Calculated properties

| Compound | Space group | System | Method | Remark | Result |
|---|---|---|---|---|---|
| β-trisilicon tetranitride | P6₃/m | Re at the Si position, charge +2, spin 1/2, about Cs symmetry, nucleus: N with 2 Si at 1.78 to 1.80 Å and 1 Re at 1.84 Å, 1.84 Å from the atom with the most spin, mean of 2 alike | r²SCAN on HSE06 geometries | - | quadrupole coupling eQVzz/h of ¹⁴N 0.70 MHz; net spin on the atom (in its Voronoi cell) 0.023 electrons |
| Ni(tmeda)Cl₂(ads) + Al(C₂H₅)₃(ads) → Ni(tmeda)Cl(ads) + Al(C₂H₅)₃Cl(ads) on NiAl(100) with Al termination | - | tmeda: tetramethylethylenediamine | rev-vdW-DF2 | the barrier may be far too high, as the path may not begin at the reactant's lowest pose | Ni-Cl distance in the transition state (breaking bond) 2.72 Å; Cl-Al distance in the transition state (forming bond) 3.11 Å; magnitude of the transition state's imaginary frequency (rigid slab) 59 cm-1; net Bader charge on the adsorbate in the transition state -2.63 e; zero-point correction to the forward barrier -0.01 eV |
| elementary step *HF → *F + *H on Pt(111) | - | - | harmonic transition-state theory on RPBE//rev-vdW-DF2 | - | log10 of the forward rate constant in s⁻¹ (200 °C) 0.8; log10 of the forward rate constant in s⁻¹ (300 °C) 2.4; log10 of the forward rate constant in s⁻¹ (400 °C) 3.6; log10 of the backward rate constant in s⁻¹ (300 °C, per site at unit coverages) 10.2; log10 of the reaction probability per collision from the gas (300 °C) -10.4 |
| H/NbSi₂(10-12) (adatom, Si-terminated surface, preadsorbed Cl at 5.2 nm⁻²) | - | 1.53 nm² of surface per periodic cell | rev-vdW-DF2 | - | shortest bond from adsorbate H to surface Si 1.51 Å |
| amorphous indium zinc oxide with an atomic In:Zn ratio of 1:3 | - | O atom (bonded to 4 Zn; 3.98 Å from the defect) at an O vacancy holding one H (charge +1; as H on metal; the missing O was bonded to 3 In and 1 Zn; nearest metals In at 2.0 Å, In at 2.3 Å, Zn at 2.6 Å, In at 2.7 Å and In at 3.6 Å) | r²SCAN | such values missed their lab check; a learned potential made the glass | quadrupole coupling C_Q of ¹⁷O 2.29 MHz; field-gradient asymmetry η 0.85 |
| GaN | F-43m | in shear on (111) along [11-2], other stresses relaxed | r²SCAN | - | strain energy (at 42% shear strain) 318.9 meV/atom; strain energy (at 45.5% shear strain) 361.9 meV/atom; strain energy (at 49% shear strain) 404.4 meV/atom; strain energy (at 52.5% shear strain) 444.2 meV/atom |
| C-type yttrium(III) oxide | - | pair made of Al at the Y position and Al at the Y position, charge +1, spin 1/2, on the Y site with 6 O at a mean 2.28 Å and the Y site with 6 O at a mean 2.28 Å, about C1 symmetry, nucleus: O with 1 Al at 1.82 Å and 2 Y at 2.33 to 2.35 Å, 2.84 Å from the atom with the most spin | r²SCAN on HSE06 geometries | a lower, rearranged state exists; in a test radical the isotropic part was over 25% off the all-electron value | isotropic ¹⁷O hyperfine coupling a -17.6 MHz; axial ¹⁷O hyperfine coupling b (A∥ = a + 2b) -17.4 MHz |
| amorphous indium gallium oxide with an atomic In:Ga ratio of 1:1 | - | Ga atom (bonded to 4 O; 3.04 Å from the defect) at an O vacancy (charge 0; the missing O was bonded to 3 In and 1 Ga; nearest metals In at 1.7 Å, Ga at 1.8 Å, In at 2.2 Å, In at 2.6 Å and Ga at 3.0 Å) | r²SCAN | not checked against measurements; a learned potential made the glass; with the core hole its sign may differ | initial-state Ga 1s binding-energy shift (relative to its element's mean in the defect-free film) -0.01 eV; initial-state Ga 1s binding-energy shift (relative to the same atom without the defect) -0.04 eV |
| bixbyite indium sesquioxide | Ia-3 | pair made of C at the O position and Ga at the In position, charge +3, spin 1/2, on the In site with 6 O at a mean 2.19 Å, about C1 symmetry, nucleus: In with 5 O at 2.08 to 2.19 Å, 4.11 Å from the atom with the most spin | DD-PBE0 on HSE06 geometries | probably depends on the cell's size; the isotropic part lacks core polarization | isotropic ¹¹⁵In hyperfine coupling a 599 MHz; axial ¹¹⁵In hyperfine coupling b (A∥ = a + 2b) 9.78 MHz |
| reaction Rh(C2H4)2(acac)* → Rh(C2H4)(acac)* + C2H4* on Rh(111) precovered with 1.3 acac per nm² | - | 1.57 nm² cell, acac: acetylacetonate | harmonic transition-state theory on optB88-vdW//rev-vdW-DF2 | the same calculation in rev-vdW-DF2 missed its lab check on clean surfaces' barriers; DFT didn't follow the whole path; may be too fast, as any rise to the separated fragments isn't counted | log10 of the forward rate constant in s⁻¹ (200 °C) 7.5; log10 of the forward rate constant in s⁻¹ (300 °C) 8.5; log10 of the forward rate constant in s⁻¹ (400 °C) 9.2; log10 of the reaction probability per collision from the gas (300 °C, if the layer doesn't block it) 0.0 |
| a 4-atom Sn cluster on W(110), with half a layer of O in threefold hollows (2×1) | - | unreacted with the surface | r²SCAN+rVV10 | this method missed its lab check; a larger cell may hold a lower, longer shape; the flat form isn't level | energy of the heaped or upright form less the flat-lying form 0.58 eV |
| a-Ga₂O₃ | - | Ga atom (bonded to 5 O; to 6 O without the defect; 3.84 Å from the defect) at an O vacancy (charge +2; the missing O was bonded to 4 Ga; nearest metals Ga at 2.1 Å, Ga at 2.1 Å, Ga at 2.3 Å, Ga at 2.4 Å and Ga at 3.1 Å) | LAK on r²SCAN geometries | such values missed their lab check; a learned potential made the glass | quadrupole coupling C_Q of ⁷¹Ga -14.3 MHz |
| sapphire (aluminium oxide) | - | pair made of C at the Al position and Ga at the Al position, charge +3, spin 1, about C1 symmetry, nucleus: O with 4 Al at 1.89 to 2.05 Å, 4.49 Å from the atom with the most spin | r²SCAN on HSE06 geometries | - | quadrupole coupling eQVzz/h of ¹⁷O -2.29 MHz; net spin on the atom (in its Voronoi cell) 0.239 electrons |
| cubic copper | Fm-3m | Zn_Cu-H_i pair, 108-site supercell, pair separation 3.10 Å, 3 common host neighbors, H coordinated by 6 Cu | r²SCAN | not checked against measurements | binding energy (positive if they attract) 0.006 eV |
| O interstitial in amorphous In-Ga-O (In:Ga = 3:1) | - | site hosting a peroxo group at defect charge 0, each O bound to two In (2.09, 2.23 Å for one and 2.20, 2.22 Å for the other), Fermi level at the bottom of the conduction band, with respect to 1/2 O₂ | HSE06 (relaxed in HSE06) | a learned potential made the glass; not checked against measurements, and a related check on crystals missed; one site in one model | formation energy (charge -2) -0.22 eV |
| HfSiO₄ (amorphous) | - | reaction Si-O + HBr → Si-Br + H-O of one molecule with one Si-O bond, at one 1.61 Å bond between the attacked Si (bonded to 4 O) and the leaving O (bonded to 1 Si and 1 Hf, bond angle 109°), selected for its low transition state | PBE0-D3(BJ) on r²SCAN+rVV10 geometries | a learned potential made the glass; the molecule is no longer intact at the start | computed gap of the cell at Γ (with the molecule beside it, before it reacts) 6.18 eV |
| protolytic elimination of HCl from WCl₅ + H₂O₂ to form W(OOH)Cl₄ in the gas phase | - | - | CCSD(T)//ωB97X-D3(BJ) | the same calculation in ωB97M-V missed its lab check on transition metals' reaction enthalpies; strong spin-orbit coupling is left out | reaction enthalpy at 298 K -31.2 kJ/mol |
| clean Si(111)-(2×2) adatom surface | - | band of the symmetric As-H stretch of AsH2 bonded to Si (one mode per cell) at the reacting site after the step AsH3(g) → AsH2* + H* (at an adatom and the nearest rest atom (bare Si and bare Si)), cell covering 1.5 square nanometres | GGA-PBEsol | the product may have lower forms | mean length of the stretching bonds 1.532 Å |
| the reaction SiH2I2* → SiHI2* + H* on Co/Si-terminated CoSi(100) precovered with 3.4 CO per nm² | - | 1.17 nm² cell | harmonic transition-state theory on RPBE//rev-vdW-DF2 | - | log10 of the backward rate constant in s⁻¹ (300 °C, per site at unit coverages) 10.9; log10 of the reaction probability per collision from the gas (300 °C, if the layer doesn't block it) 0.0 |
| SiCl₄ adsorbed on the Si-terminated CoSi₂(111) surface precovered with 16.1 Si atoms/nm² | - | 1.12 nm² of surface per periodic cell | r²SCAN+rVV10//rev-vdW-DF2 | the same calculation in rev-vdW-DF2 missed its lab check on clean surfaces | adsorption energy (negative if bound) -0.38 eV; change in adsorption energy from the clean surface (positive if weaker) 0.03 eV |
| single Ta adatom on the Au(111) surface | - | - | transition-state theory on r²SCAN+rVV10 | this method missed its lab check on barriers; the adatom is metastable, as it's lower once it enters or rearranges the surface; the prefactor is assumed, and may be tenfold off; only a scale, as the barrier is under 3 kT | rate per path of exchange with a surface atom (250 °C) 9.7e+11 s⁻¹; rate per path of exchange with a surface atom (400 °C) 2.1e+12 s⁻¹ |
| interstitial O in amorphous Ga-Zn oxide (Ga:Zn = 1:2) | - | at a site where it rests at charge 0 as a peroxide ion, with O bonded to Ga at 1.89 Å, Zn at 1.98 Å, and O bonded to Zn at 1.96 Å, Zn at 1.98 Å | HSE | a learned potential made the glass; not checked against measurements, and a related check on crystals missed; one site in one model; includes a lasting rearrangement of the glass | transition level above valence band (0/-2) 1.40 eV |
| tetragonal TiAlN₂ | I4₁/amd | In hopping between interstitial positions, atomically ordered alloy | r²SCAN | not checked against measurements | migration barrier (in all three dimensions) 3.16 eV; solution energy at the highest saddle (against bulk In) 15.98 eV |
| reaction Ir(MeCp)(chd)* + O* → Ir(chd)* + cyclo[C(CH3)(O)CHCHCHCH]* on Ir(111) precovered with 7.4 O per nm² | - | 1.61 nm² cell, chd: 1,3-cyclohexadiene | optB88-vdW//rev-vdW-DF2 | the same calculation in rev-vdW-DF2 missed its lab check on clean surfaces' barriers; an adsorbed state may be short-lived; the path may rise further; only an estimate, as no saddle converged | activation barrier from the separately adsorbed reactants 1.87 eV |
| zinc-blende Si₀.₅Ge₀.₅ | - | pair made of P at the Si position and F at an interstitial site, an ordered alloy, charge 0, Cs symmetry, local vibrational mode: the 3rd highest of 7, in a phonon gap | r²SCAN | - | share of the mode's kinetic energy (on the defect's P) 0.71; share of the mode's kinetic energy (on a Ge 2.44 Å from the defect's P, the higher in share of 2 such) 0.04; share of the mode's kinetic energy (on a Ge 2.44 Å from the defect's P, the lower in share of 2 such) 0.04; angle of the motion from a ⟨110⟩ direction (for the defect's P) 1 degrees |
| α-cristobalite SiO2(101) with 4.9 single silanols per nm² | - | band of the O-H stretch of weakly hydrogen-bonded OH bonded to Si (4 modes per cell) at the reacting site before the step O-MoOCl3* + NH3 → O-MoOCl2(NH2)* + HCl (earlier: MoOCl4 binds at O-H and loses Cl as HCl), 1.6 nm² cell | GGA-PBEsol | not checked against measurements | infrared intensity (per cell, field normal to the surface) 150 km/mol |
| single C atom inserted into amorphous Ta₅₀Si₂₀N₃₀ | - | in one cell, at the highest saddle of the easiest endless path, with nearby atoms Si 1.89, Si 1.90, Ta 2.12, Ta 2.17, Ta 2.34 Å away, without zero-point energy | r²SCAN | not checked against measurements; for H in metallic glasses such barriers are mostly above the measured ones; a learned potential made the glass | activation energy of permeation (per atom, from diamond) 2.17 eV |
| HfO₂:(Ca,W) in the polar Pca2₁ phase, on 3.12% and 3.12% of cation sites respectively | - | stress-free, one Hf₃₀CaWO₆₄ SQS, monodomain, 1 = long axis, 3 = polarization direction with fluorite as the nonpolar reference | r²SCAN | not checked against measurements | piezoelectric constant e33 -1.37 C/m²; piezoelectric constant e31 -2.29 C/m²; piezoelectric constant e32 -1.56 C/m²; piezoelectric constant e15 -0.35 C/m²; piezoelectric constant e24 0.63 C/m² |
| α-beryllium monoxide | - | pair made of H at an interstitial site and H at an interstitial site, charge 0, C3v symmetry, local vibrational mode: the 3rd highest of 3, mainly a rattling of the whole H2 molecule | RPBE at r²SCAN's lattice | - | harmonic wavenumber 1179 cm-1 |
| interstitial H near the interface of amorphous Y2O3 on amorphous SiO2 | - | 3.8 Å into the amorphous Y2O3 from interface 1, bonded to 1 O at charge +2, bonded to 3 Y at charge -1 | HSE | one site in one model; a metastable level; includes a wider rearrangement of the stack; the H stays a proton, with its electrons on the stack's own atoms; not converged with the cell's size; its depth differs with its charge; this method missed its lab check | transition level above valence band of amorphous Y2O3 (0/-1) 2.29 eV; transition level below conduction band of amorphous Y2O3 (0/-1) 2.87 eV; transition level above valence band of amorphous SiO2 (0/-1) 3.85 eV; transition level below conduction band of amorphous SiO2 (0/-1) 3.63 eV |
| anatase TiO2 with 4 V for Ti and 1 Ti vacancy in 16 formula units | - | lowest arrangement found, stress-free, space group C2, the ideal anatase cell's axes a ≤ b | GGA-PBEsol | the same calculation in PBEsol on the r2SCAN+rVV10 structure missed its lab check | optical permittivity along a 6.84; optical permittivity along b 6.84; optical permittivity along c 6.27 |
| fluorinated hexagonal La₂O₃(0001) with F in a reconstructed form, after substituting 2 F for each of 3.3 O per nm² | - | reaction O(surface) + 2 HF(g) → 2 F(surface) + H2O(g), simulation cell with a 1.20 nm² cross-section parallel to the surface | r²SCAN+rVV10 | not checked against measurements; a rebuilt layer, which a real surface needn't reach; the slab may be too thin | mean reaction energy (from zero up to this coverage) -2.44 eV; mean reaction energy (from 2.5 per nm² up to this coverage) -2.67 eV |